Calculated properties

1. 4H-carborundum (P6_3mc, #186), manganese replacing carbon, 4H, C k site, charge state +2, 3 unpaired electrons, off-site Mn (interstitial–vacancy-like), free-carrier scattering neglected, directionally averaged: PBEsol (partly with r²SCAN force constants) + T-matrix and Boltzmann transport (remark: the same calculation in r2SCAN missed its lab check on dopants that give free carriers; the defect's scattering is probably a little low; leaves out scattering by the defect's spin or reorientation; rough, as it's largely extrapolated to long waves; from a small supercell, whose images affect the defect strongly) κL at room temperature with 1 × 10²¹ defects/cm³ 46.2 W/(m·K)